{"formula": "bilayer of WSSe (S-W-Se from the bottom) on WSe2 midway between AbA BaB and AbA CbC stacking", "case": "sites lettered from the bottom, anions in capitals, strained to a common lattice", "xc": "HSE06-D3(BJ) on r2SCAN+rVV10 geometries", "remark": "not checked against measurements", "dipole potential step (upper vacuum relative to lower vacuum) [mV]": 696.8}